First-principles data

La3Rh4Ga4 (I-43m) by r²SCAN → Ga 4s electron count per atom (filled states) 1.2, mean energy of the filled gallium 4s states measured from the Fermi level -6.56 eV, Ga 4p electron count per atom (filled states) 2.0, mean energy of the filled gallium 4p states measured from the Fermi level -2.46 eV
monoclinic ordered LuOI₀.₅Cl₀.₅ (C2/m) by r²SCAN+rVV10 → I 5p electron count per atom (filled states) 5.3, normalized first moment of the occupied I 5p projected density of states about the VBM -1.24 eV, Cl 3p electron count per atom (filled states) 5.4, normalized first moment of the occupied Cl 3p projected density of states about the VBM -2.40 eV
monoclinic La₁₀Al₄Ge₁₁ (C2/m) by r²SCAN → La 5d electron count per atom (filled states) 2.2, mean energy of the filled lanthanum 5d states measured from the Fermi level -1.94 eV, La 4f electron count per atom (filled states) 0.1, mean energy of the filled lanthanum 4f states measured from the Fermi level -1.46 eV, Al 3p electron count per atom (filled states) 2.0, mean energy of the filled aluminum 3p states measured from the Fermi level -2.80 eV
tetragonal MnPd₆Cu (P4/mmm) by r²SCAN → Mn 3d electron count per atom (filled states) 5.4, mean energy of the filled manganese 3d states measured from the Fermi level -2.94 eV, Pd 4d electron count per atom (filled states) 9.3, mean energy of the filled palladium 4d states measured from the Fermi level -2.68 eV, Cu 3d electron count per atom (filled states) 9.8, mean energy of the filled copper 3d states measured from the Fermi level -2.07 eV